{"compound": "a-In–Ga–Zn–O with cation ratio In:Ga:Zn = 1:2:1", "system": "O atom (neighbours Ga at 1.86 Å (which has 4 O), Ga at 1.94 Å (5 O), Zn at 1.96 Å (4 O); 3.16 Å from the defect) at an O vacancy (charge +1; the missing O was bonded to 3 Ga; nearest metals Ga at 1.7 Å, Ga at 1.9 Å, Ga at 2.6 Å, Ga at 3.4 Å and Zn at 3.4 Å)", "method": "LAK on r2SCAN geometries", "remark": "not checked against measurements; a learned potential made the glass; this form is never the stable one in HSE06", "A_iso(¹⁷O) [MHz]": -38.4, "smallest-magnitude principal value of the ¹⁷O hyperfine tensor [MHz]": -26.8, "intermediate-magnitude principal component of the oxygen-17 hyperfine interaction [MHz]": -26.9, "oxygen-17 principal hyperfine parameter A of largest magnitude [MHz]": -61.5}
{"compound": "InGaZnO₄ (amorphous, low density, 4.75 g/cm³)", "system": "O atom (neighbours Ga at 1.79 Å (which has 3 O), Zn at 1.87 Å (3 O), In at 2.18 Å (5 O); 3.29 Å from the defect) at an O vacancy (charge +1; the missing O was bonded to 2 In and 1 Ga; nearest metals In at 1.6 Å, Ga at 1.9 Å, Zn at 2.5 Å, In at 2.8 Å and Ga at 3.0 Å)", "method": "HSE06 on r2SCAN geometries", "remark": "not checked against measurements; a learned potential made the glass; this form is never the stable one in HSE06", "A_iso(¹⁷O) [MHz]": -22.3, "smallest-magnitude principal value of the ¹⁷O hyperfine tensor [MHz]": -11.5, "intermediate-magnitude principal component of the oxygen-17 hyperfine interaction [MHz]": -12.0, "oxygen-17 principal hyperfine parameter A of largest magnitude [MHz]": -43.3}
{"compound": "a-In–Ga–Zn–O with cation ratio In:Ga:Zn = 3:2:1", "system": "O atom (neighbours Ga at 1.88 Å (which has 4 O), Ga at 1.91 Å (4 O), In at 2.13 Å (4 O); 3.24 Å from the defect) at an O vacancy (charge +1; the missing O was bonded to 3 In and 1 Ga; nearest metals In at 1.6 Å, Ga at 2.0 Å, In at 2.5 Å, In at 2.7 Å and Zn at 3.3 Å)", "method": "HSE06 on r2SCAN geometries", "remark": "not checked against measurements; a learned potential made the glass; it may ionize in a larger cell; this form is never the stable one in HSE06", "A_iso(¹⁷O) [MHz]": -60.9, "smallest-magnitude principal value of the ¹⁷O hyperfine tensor [MHz]": -56.9, "intermediate-magnitude principal component of the oxygen-17 hyperfine interaction [MHz]": -57.3, "oxygen-17 principal hyperfine parameter A of largest magnitude [MHz]": -68.5}
{"compound": "a-In–Ga–Zn–O with cation ratio In:Ga:Zn = 1:3:6", "system": "O atom (neighbours Ga at 1.83 Å (which has 4 O), Zn at 1.96 Å (5 O), In at 2.07 Å (6 O); 2.33 Å from the defect) at an O vacancy (charge +1; the missing O was bonded to 2 Ga and 1 Zn; nearest metals Ga at 1.5 Å, Ga at 1.6 Å, Zn at 3.0 Å, Zn at 3.1 Å and Zn at 3.5 Å)", "method": "LAK on r2SCAN geometries", "remark": "not checked against measurements; a learned potential made the glass; this form is never the stable one in HSE06", "A_iso(¹⁷O) [MHz]": -50.1, "smallest-magnitude principal value of the ¹⁷O hyperfine tensor [MHz]": -39.5, "intermediate-magnitude principal component of the oxygen-17 hyperfine interaction [MHz]": -40.0, "oxygen-17 principal hyperfine parameter A of largest magnitude [MHz]": -70.7}
{"compound": "a-GaZnO (Ga:Zn = 1:1)", "system": "O atom (neighbours Ga at 1.82 Å (which has 3 O), Zn at 1.98 Å (4 O), Zn at 2.02 Å (5 O), Zn at 2.34 Å (5 O); 3.15 Å from the defect) at an O vacancy (charge +1; the missing O was bonded to 2 Ga and 1 Zn; nearest metals Ga at 1.8 Å, Zn at 2.2 Å, Ga at 2.9 Å, Zn at 2.9 Å and Ga at 3.2 Å)", "method": "HSE06 on r2SCAN geometries", "remark": "not checked against measurements; a learned potential made the glass; this form is never the stable one in HSE06", "A_iso(¹⁷O) [MHz]": -44.1, "smallest-magnitude principal value of the ¹⁷O hyperfine tensor [MHz]": -31.9, "intermediate-magnitude principal component of the oxygen-17 hyperfine interaction [MHz]": -32.5, "oxygen-17 principal hyperfine parameter A of largest magnitude [MHz]": -67.9}
{"compound": "a-In–Ga–Zn–O with cation ratio In:Ga:Zn = 1:3:2", "system": "O atom (neighbours Ga at 1.87 Å (which has 4 O), Zn at 2.01 Å (5 O), In at 2.14 Å (4 O); 5.27 Å from the defect) at an O vacancy holding one H (charge 0; as H on metal; the missing O was bonded to 2 Ga and 1 Zn; nearest metals Ga at 1.9 Å, Zn at 1.9 Å, Ga at 2.5 Å, Ga at 3.2 Å and In at 3.4 Å)", "method": "LAK on r2SCAN geometries", "remark": "not checked against measurements; a learned potential made the glass; this form is never the stable one in HSE06", "A_iso(¹⁷O) [MHz]": -108, "smallest-magnitude principal value of the ¹⁷O hyperfine tensor [MHz]": -92.0, "intermediate-magnitude principal component of the oxygen-17 hyperfine interaction [MHz]": -92.0, "oxygen-17 principal hyperfine parameter A of largest magnitude [MHz]": -141}
{"compound": "a-GaZnO (Ga:Zn = 5:1)", "system": "O atom (neighbours Ga at 1.83 Å (which has 4 O), Ga at 1.87 Å (4 O), Zn at 2.01 Å (4 O); H at 2.13 Å; 2.13 Å from the defect) at interstitial H (charge 0; as H on metal; nearest metals Zn at 1.9 Å, Ga at 1.9 Å, Ga at 2.2 Å, Ga at 2.9 Å and Zn at 2.9 Å)", "method": "LAK on r2SCAN geometries", "remark": "a learned potential made the glass; this form is never the stable one in HSE06", "A_iso(¹⁷O) [MHz]": -49.4, "smallest-magnitude principal value of the ¹⁷O hyperfine tensor [MHz]": -29.3, "intermediate-magnitude principal component of the oxygen-17 hyperfine interaction [MHz]": -29.5, "oxygen-17 principal hyperfine parameter A of largest magnitude [MHz]": -89.4}
{"compound": "Ga₂O₃ with an amorphous structure", "system": "O atom (neighbours Ga at 1.82 Å (which has 4 O), Ga at 1.82 Å (4 O); H at 1.94 Å; 1.94 Å from the defect) with the most spin in its sphere at interstitial H (charge 0; as H on metal; nearest metals Ga at 1.8 Å, Ga at 2.5 Å, Ga at 2.5 Å, Ga at 2.8 Å and Ga at 3.0 Å)", "method": "DFT-r2SCAN", "remark": "a learned potential made the glass; this form is never the stable one in HSE06", "A_iso(¹⁷O) [MHz]": -72.0, "smallest-magnitude principal value of the ¹⁷O hyperfine tensor [MHz]": -13.0, "intermediate-magnitude principal component of the oxygen-17 hyperfine interaction [MHz]": -13.0, "oxygen-17 principal hyperfine parameter A of largest magnitude [MHz]": -192}
{"compound": "a-In–Ga–Zn–O with cation ratio In:Ga:Zn = 2:1:1", "system": "O atom (neighbours Ga at 1.85 Å (which has 4 O), Ga at 1.89 Å (4 O), In at 2.40 Å (6 O); 2.05 Å from the defect) at an O vacancy (charge +1; the missing O was bonded to 1 In, 1 Ga and 1 Zn; nearest metals Zn at 1.7 Å, Ga at 2.0 Å, In at 2.2 Å, Ga at 2.8 Å and Zn at 3.5 Å)", "method": "HSE06 on r2SCAN geometries", "remark": "not checked against measurements; a learned potential made the glass; it may ionize in a larger cell; this form is never the stable one in HSE06", "A_iso(¹⁷O) [MHz]": -40.6, "smallest-magnitude principal value of the ¹⁷O hyperfine tensor [MHz]": -32.3, "intermediate-magnitude principal component of the oxygen-17 hyperfine interaction [MHz]": -32.5, "oxygen-17 principal hyperfine parameter A of largest magnitude [MHz]": -56.9}
{"compound": "a-GaZnO (Ga:Zn = 1:5)", "system": "O atom (neighbours Ga at 1.82 Å (which has 3 O), Zn at 1.94 Å (4 O), Zn at 2.02 Å (4 O); 5.92 Å from the defect) at an O vacancy holding one H (charge 0; as H on metal; the missing O was bonded to 1 Ga and 3 Zn; nearest metals Ga at 1.7 Å, Zn at 2.2 Å, Zn at 2.3 Å, Zn at 2.7 Å and Zn at 3.3 Å)", "method": "HSE06 on r2SCAN geometries", "remark": "not checked against measurements; a learned potential made the glass; it may ionize in a larger cell; this form is never the stable one in HSE06", "A_iso(¹⁷O) [MHz]": -44.8, "smallest-magnitude principal value of the ¹⁷O hyperfine tensor [MHz]": -27.5, "intermediate-magnitude principal component of the oxygen-17 hyperfine interaction [MHz]": -28.0, "oxygen-17 principal hyperfine parameter A of largest magnitude [MHz]": -78.9}
{"compound": "amorphous In-Ga-Zn oxide (In:Ga:Zn = 1:4:1)", "system": "O atom (neighbours Ga at 1.85 Å (which has 3 O), In at 2.14 Å (5 O), In at 2.19 Å (6 O); 3.09 Å from the defect) at an O vacancy (charge +1; the missing O was bonded to 3 Ga; nearest metals Ga at 1.6 Å, Ga at 1.8 Å, Ga at 2.4 Å, Ga at 3.6 Å and Ga at 3.7 Å)", "method": "DFT-r2SCAN", "remark": "not checked against measurements; a learned potential made the glass; this form is never the stable one in HSE06", "A_iso(¹⁷O) [MHz]": -44.1, "smallest-magnitude principal value of the ¹⁷O hyperfine tensor [MHz]": -32.1, "intermediate-magnitude principal component of the oxygen-17 hyperfine interaction [MHz]": -32.7, "oxygen-17 principal hyperfine parameter A of largest magnitude [MHz]": -67.3}
{"compound": "a-GaZnO (Ga:Zn = 2:1)", "system": "O atom (neighbours Ga at 1.84 Å (which has 4 O), Ga at 1.86 Å (3 O), Zn at 1.95 Å (4 O); 3.28 Å from the defect) at an O vacancy (charge +1; the missing O was bonded to 2 Ga and 1 Zn; nearest metals Ga at 1.9 Å, Zn at 2.0 Å, Ga at 2.2 Å, Ga at 3.2 Å and Ga at 3.5 Å)", "method": "DFT-r2SCAN", "remark": "not checked against measurements; a learned potential made the glass; this form is never the stable one in HSE06", "A_iso(¹⁷O) [MHz]": -46.9, "smallest-magnitude principal value of the ¹⁷O hyperfine tensor [MHz]": -37.9, "intermediate-magnitude principal component of the oxygen-17 hyperfine interaction [MHz]": -38.1, "oxygen-17 principal hyperfine parameter A of largest magnitude [MHz]": -64.6}
{"compound": "amorphous In-Zn oxide (In:Zn = 2:1)", "system": "O atom (neighbours Zn at 2.10 Å (which has 4 O), In at 2.10 Å (5 O), In at 2.15 Å (5 O); 3.13 Å from the defect) at an O vacancy (charge +1; the missing O was bonded to 4 In; nearest metals In at 1.7 Å, In at 2.4 Å, In at 2.5 Å, In at 2.8 Å and Zn at 3.6 Å)", "method": "HSE06 on r2SCAN geometries", "remark": "not checked against measurements; a learned potential made the glass; it may ionize in a larger cell; this form is never the stable one in HSE06", "A_iso(¹⁷O) [MHz]": -58.4, "smallest-magnitude principal value of the ¹⁷O hyperfine tensor [MHz]": -45.3, "intermediate-magnitude principal component of the oxygen-17 hyperfine interaction [MHz]": -47.0, "oxygen-17 principal hyperfine parameter A of largest magnitude [MHz]": -82.8}
{"compound": "a-InGaO (In:Ga = 1:1)", "system": "O atom (neighbours Ga at 1.93 Å (which has 5 O), In at 2.04 Å (5 O), In at 2.05 Å (5 O); 2.11 Å from the defect) at an O vacancy (charge +1; the missing O was bonded to 3 In; nearest metals In at 2.0 Å, In at 2.1 Å, In at 2.5 Å, Ga at 3.4 Å and In at 3.4 Å)", "method": "DFT-r2SCAN", "remark": "not checked against measurements; a learned potential made the glass; this form is never the stable one in HSE06", "A_iso(¹⁷O) [MHz]": -40.8, "smallest-magnitude principal value of the ¹⁷O hyperfine tensor [MHz]": -32.8, "intermediate-magnitude principal component of the oxygen-17 hyperfine interaction [MHz]": -32.9, "oxygen-17 principal hyperfine parameter A of largest magnitude [MHz]": -56.7}
{"compound": "amorphous In-Zn oxide (In:Zn = 1:1)", "system": "O atom (neighbours Zn at 1.99 Å (which has 4 O), In at 2.22 Å (5 O), In at 2.24 Å (6 O), In at 2.24 Å (6 O); 2.52 Å from the defect) with the most spin in its sphere at interstitial H (charge 0; as H on metal; nearest metals Zn at 1.7 Å, Zn at 1.8 Å, In at 2.4 Å, Zn at 3.2 Å and In at 3.3 Å)", "method": "DFT-r2SCAN", "remark": "a learned potential made the glass; the structure isn't a minimum in HSE06; this form is never the stable one in HSE06", "A_iso(¹⁷O) [MHz]": -29.2, "smallest-magnitude principal value of the ¹⁷O hyperfine tensor [MHz]": -3.0, "intermediate-magnitude principal component of the oxygen-17 hyperfine interaction [MHz]": -3.4, "oxygen-17 principal hyperfine parameter A of largest magnitude [MHz]": -81.3}